DFT results

Task: estimate the RPBE result for palladium volume diffusion in crystalline fcc copper (remark: the same calculation in r2SCAN missed its lab check).
Answer: migration barrier of the Pd_Cu–V_Cu complex 0.84 eV